DFT results

Q: What does HSE06 at r²SCAN's lattice give for the point defect H_i in cubic GaP (charge -1, C3v symmetry)?
A: The bond length H-Ga (at the defect, 64-site cell, one k-point) is 1.724 Å.

Q: What does DFT (PBEsol) give for H in an interstitial site at the commensurate CoAl(110)/3C-SiC(111) interface with Si termination on the SiC side (one solute atom per 0.90 nm², matched at 8:11 surface cells, rotated by 12.4°, SiC strained by 3.1% and -3.3%) (remark: the same calculation in r2SCAN missed its lab check; an idealized interface, with no sites tried inside the SiC; the host has moments that may be an artifact; the interface was relaxed in a higher electronic state)?
A: The Rice-Wang change in the work of separation per solute atom (negative if embrittling) (solute on the CoAl fracture surface) is -0.71 eV.